amorphous oxide with a metal composition of In:Ga:Zn = 3:1:2, Zn atom (neighbours O at 1.89, 1.98 and 2.01 Å; H at 1.72 Å; nearest metal Ga at 3.12 Å; 1.72 Å from the defect) at an O vacancy holding two H (charge 0; as two H on metals; the missing O was bonded to 1 In, 1 Ga and 2 Zn; nearest metals Zn at 1.9 Å, Ga at 1.9 Å, Zn at 2.2 Å, In at 2.8 Å and Ga at 3.4 Å) by HSE06 ΔSCF on r2SCAN geometries (remark: not checked against measurements; a learned potential made the glass) → core-level Zn 2p binding-energy shift (relative to its element's mean in the defect-free film) -0.05 eV
otherwise clean (2×1)-Si(001) with a lone C atom right below the active site, reaction SiH3* → SiH2* + H* (decomposition of an adsorbed fragment; the group's H moves to a surface Si atom that is three or more bonds from its site, and its Si atom bonds to a surface Si atom that is two bonds from its site) at the two atoms of one dimer (Si-SiH3 and Si-H), 2.36 nm² cell by RPBE//r2SCAN+rVV10 (remark: r2SCAN+rVV10 missed its lab check on barriers; a state with two lone dangling bonds may have a lower, spin-polarized form; the path was followed in a higher electronic state) → activation barrier 1.11 eV, reverse barrier 1.95 eV
the aqueous cleavage of the Hf-O bond of Hf(OH)3-OHf(OH)3 (a cluster model of HfO2) by H2SO4, 3 further explicit waters, etchant at 1 mol/L, its parts already together, a path on which the metal first binds the new group by PBE0-D3(BJ)/SMD//B3LYP-D4 (remark: this method missed its lab check; the change with temperature is unreliable; the metal has fewer neighbors than in many solids, so may react far more easily than its film; the metal may hold too few waters; ωB97M-V's barriers on metals are below measured ones; forms with a further bridge, which can be much lower, were left out) → log10 of the Eyring rate per bond in s⁻¹ (80 °C, 1 mol/L of preassociated etchant) 5.3, log10 of the Eyring rate per bond in s⁻¹ (160 °C, 1 mol/L of preassociated etchant) 6.7
adsorbate-free Ru(0001), Mo atom (in Cl4Mo; bonded to 4 Cl, and to Ru of the surface) of the adsorbed product of the step MoCl5 → MoCl4* + Cl*, coverage 0.99 per nm² by RPBE ΔSCF on r2SCAN+rVV10 geometries (remark: not checked against measurements; the product may have lower forms; about the mean of a spin-split line; less sure for a transition metal in a compound) → core-level Mo 3d5/2 binding-energy shift (relative to Mo bonded to 6 C in gaseous hexacarbonylmolybdenum, after adding the adsorbate-free surface's work function) -1.73 eV
amorphous InGaZnO₄ generated with a cooling rate of 270 K/ps, In atom (bonded to 5 O at 2.03 to 2.20 Å) (the lower in coupling of 2 such), defect-free, quenched sample 3 by HSE06 on r2SCAN geometries (remark: such values missed their lab check, which had only other elements; a learned potential made the glass) → quadrupole coupling C_Q of ¹¹⁵In -228 MHz
gas-phase oxidative addition IrCp(CO) + HI → IrHCpI(CO) by ωB97X-D3(BJ) → Hirshfeld charge on the Ir in the first reactant 0.03 e, I-H distance (reacting bond in the second reactant) 1.61 Å, I-H Mayer bond order (reacting bond in the second reactant) 0.99, Hirshfeld charge on the I in the second reactant -0.06 e
polar orthorhombic (Pca21) Hf0.5Zr0.5O2 with La on 6.25% of the cation sites and compensating vacancies on 1.56% of the O sites, (111) film at 0% biaxial strain, one quasi-random Hf15Zr15La2O63 cell by DFT (LDA) (remark: not checked against measurements) → lattice constant a 5.220 Å, lattice constant b 5.024 Å, lattice constant c 5.065 Å
unsupported (100) thin film of β-phase (C2/m) Ga₂O₃ with a thickness of 6 cation layers, indexed on a 12.2 × 3.0 × 5.8 Å cell, 2×1 cell, with 1 H2O taken up on each face per 35 Å² cell by r2SCAN+rVV10 (remark: not checked against measurements; sensitive to the arrangement of H; the k-mesh can miss a band edge) → ionisation energy (mean of both faces) 6.55 eV, electron affinity (mean of both faces) 3.59 eV, calculated band gap (counting any surface states) 2.97 eV